Simulation summary

Calculations on D03 Fe3Ga (space group Fm-3m, No. 225) (double counting: fixed, bands: r2scan, kelvin: 600) with r²SCAN+DMFT at 600 K with a fixed double counting yield a smaller of the magnetic-ion shares of the valence and conduction band edge states in DMFT, taken as 0 when no gap exists or a wide band sets it of 0.00 % and a mean long-time local moment on iron in dynamical mean-field theory of 1.39 Bohr magnetons. With r²SCAN, we obtain for ordered HfNbMn3Ga0.5Al0.5(0001) surface (space group R3m, No. 160) a specific surface energy of 2.0 J/m². With r²SCAN, we obtain for aluminum(III) oxide (Al2O3) (space group Pna21, No. 33) a shear modulus of elasticity of 117 GPa and an E-modulus of 298 GPa. In experiments on Al2O3 (phase not stated), the shear modulus is 155 GPa (300 K) and the Young's modulus is 390 GPa (fiber). With r²SCAN, we obtain for Cu2Ge3O8(3 1 -1) surface (space group C2/m, No. 12) a specific surface energy of 0.8 J/m². Calculations on LaV3O6 (space group P21/c, No. 14) with r²SCAN+U yield a formation enthalpy of -2.9 eV per atom. Calculations on ScGa4 (space group I4/mmm, No. 139) (non-spin-polarized) with r²SCAN yield a mean atomic volume of 18 Å3/atom. With r²SCAN, we obtain for Cr5Ge (space group P42/mmc, No. 131) a mean atomic volume of 12 Å3/atom. Calculations on SrNbVO6 (space group Pna21) with r²SCAN yield a theoretical density of 4.78 g/cm³, an energy relative to the most stable decomposition products of 46 meV/atom and a cohesive energy (E_coh) of 6.27 eV per atom. With r²SCAN, we obtain for PrZn3 (space group Pnma) (remark: 4f moments left out) a net spin moment of 0.0 μ_B/atom. Calculations on MnF6 (space group P-1) with DFT (HSE06) yield a HSE06 band gap before the G0W0 quasiparticle correction of 1.95 eV. Calculations on V6WO12 (space group R-3) with r²SCAN yield a shear modulus of elasticity of 84 GPa and an E-modulus of 222 GPa. Calculations on magnesium metagermanate (MgGeO3) (space group C2221, No. 20) with r²SCAN yield a net spin moment of 0.0 μ_B/atom.